triclinic C12H11Cl3N3Ru (P-1, No. 2) / r2SCAN+rVV10 / nearest neighbours (C–H) 1.08 Å / nearest neighbours (C–N) 1.15 Å / nearest neighbours (Ru–N) 2.01 Å / nearest neighbours (Ru–Cl) 2.32 Å
orthorhombic Mg3NiRh2 (Cmmm, No. 65) / r2SCAN / nearest neighbours (Mg–Rh) 2.62 Å / nearest neighbours (Mg–Ni) 2.66 Å
monoclinic SrIn(PO4)2 (C2/m, No. 12) / r2SCAN / nearest neighbours (P–O) 1.53 Å / nearest neighbours (In–O) 2.11 Å / nearest neighbours (Sr–O) 2.54 Å
CaScIn4O8 (R3m) / r2SCAN / nearest neighbours (Sc–O) 2.10 Å / nearest neighbours (In–O) 2.17 Å / nearest neighbours (Ca–O) 2.23 Å
monoclinic K3Y2AcO6 (C2/m, No. 12) / r2SCAN / nearest neighbours (Y–O) 2.29 Å / nearest neighbours (Ac–O) 2.49 Å / nearest neighbours (K–O) 2.67 Å
CoNiGa2 (P4/mmm) / r2SCAN / nearest neighbours (Co–Ga) 2.47 Å / nearest neighbours (Ni–Ga) 2.50 Å
Sr6Co3FeO12 (C2) / r2SCAN+U / nearest neighbours (Co–O) 1.87 Å / nearest neighbours (Fe–O) 1.97 Å / nearest neighbours (Sr–O) 2.44 Å
monoclinic C10H12IN3O6S (P21/m, No. 11) / r2SCAN+rVV10 / nearest neighbours (O–S) 1.45 Å / nearest neighbours (C–I) 2.08 Å
monoclinic Gd2V2O7 (C2, No. 5) / r2SCAN+U / nearest neighbours (V–O) 1.78 Å / nearest neighbours (Gd–O) 2.26 Å
orthorhombic Ta2Pd8Al (Immm, No. 71) / r2SCAN / nearest neighbours (Pd–Al) 2.38 Å / nearest neighbours (Pd–Pd) 2.68 Å / nearest neighbours (Ta–Pd) 2.71 Å
AgTaP2O6(P2O7) (P212121) / r2SCAN / nearest neighbours (P–O) 1.46 Å / nearest neighbours (Ta–O) 1.92 Å / nearest neighbours (Ag–O) 2.42 Å
tetragonal MgMn2RuC (P4/mmm, No. 123) / r2SCAN / nearest neighbours (Ru–C) 2.01 Å / nearest neighbours (Mn–C) 2.02 Å / nearest neighbours (Mg–Mn) 2.85 Å
Sr2PbPtO6 (P21/c) / r2SCAN / nearest neighbours (Pt–O) 2.03 Å / nearest neighbours (Pb–O) 2.18 Å / nearest neighbours (Sr–O) 2.47 Å
La2MgAg2 (P4/mbm) / r2SCAN / nearest neighbours (Ag–Ag) 2.93 Å / nearest neighbours (La–Ag) 3.11 Å / nearest neighbours (Mg–Ag) 3.26 Å
rhombohedral Nd6IrO12 (R-3, No. 148) / r2SCAN / nearest neighbours (Ir–O) 1.96 Å / nearest neighbours (Nd–O) 2.30 Å
orthorhombic TaIrPd (Cmcm, No. 63) / r2SCAN / nearest neighbours (Pd–Pd) 2.71 Å / nearest neighbours (Ta–Ir) 2.72 Å
rhombohedral BaMg2Au4Zn (R-3m, No. 166) / r2SCAN / nearest neighbours (Au–Zn) 2.66 Å / nearest neighbours (Mg–Au) 2.75 Å / nearest neighbours (Ba–Au) 3.42 Å
tetragonal Ra2InO3Cl (P4/nmm, No. 129) / r2SCAN / nearest neighbours (In–O) 2.09 Å / nearest neighbours (Ra–O) 2.69 Å / nearest neighbours (Ra–Cl) 3.25 Å
SrZn2GaSi (Imm2) / r2SCAN / nearest neighbours (Zn–Si) 2.48 Å / nearest neighbours (Zn–Zn) 2.57 Å / nearest neighbours (Zn–Ga) 2.58 Å / nearest neighbours (Sr–Si) 3.24 Å
orthorhombic La2Ni8P (Amm2, No. 38) / r2SCAN / nearest neighbours (Ni–P) 2.21 Å / nearest neighbours (Ni–Ni) 2.42 Å / nearest neighbours (La–Ni) 2.82 Å
tetragonal Ti2CrIr2PdAl2 (P-4m2, No. 115) / r2SCAN / nearest neighbours (Ti–Cr) 2.61 Å / nearest neighbours (Ti–Ir) 2.61 Å / nearest neighbours (Ir–Al) 2.64 Å / nearest neighbours (Pd–Al) 2.64 Å
TiSnTe3 (Pnma) / r2SCAN+rVV10 / nearest neighbours (Ti–Te) 2.74 Å / nearest neighbours (Sn–Te) 2.90 Å
tetragonal Sr2AcAlO5 (I4/mcm, No. 140) / r2SCAN / nearest neighbours (Al–O) 1.75 Å / nearest neighbours (Sr–O) 2.47 Å / nearest neighbours (Ac–O) 2.80 Å
Th5Pb3 (P63/mcm) / r2SCAN / nearest neighbours (Th–Pb) 3.24 Å / nearest neighbours (Th–Th) 3.26 Å